Simulation summary

formula  space group  method  total magnetic moment per atom [μB per atom]
zirconium(IV) molybdate  P-3m1, #164  r2SCAN+rVV10  0.00
MnRuP (manganese ruthenium phosphide)  Pnma, #62  r2SCAN  0.00
ScIn7Si8O28  C2, #5  r2SCANh  0.00
monoclinic potassium lutetium double tungstate  -  r2SCAN  0.00
intermetallic MgNi3  Pm-3m, #221  r2SCAN+rVV10  0.35
HfNi2Si3 (hafnium nickel silicide)  I4/mmm, #139  r2SCAN  0.00
intermetallic Y5Ru2  C2/c, #15  r2SCAN  0.00
Sr2AlGe3 (strontium aluminum germanide)  Pnma, #62  r2SCAN+rVV10  0.00